Computed values

We ran r2SCAN on Al as a dilute alloying solute in CSiV3 (Cmcm) and found that its enthalpy of solution of Al is -0.21 eV, its enthalpy of solution of Al at saturation is 0.53 eV and its lattice volume change per dissolved aluminum atom is 2.7 Å^3.
We ran r2SCAN on Al as a dilute alloying solute in B20 CoSi and found that its enthalpy of solution of Al is -0.91 eV, its enthalpy of solution of Al at saturation is 0.20 eV and its lattice volume change per dissolved aluminum atom is 2.3 Å^3.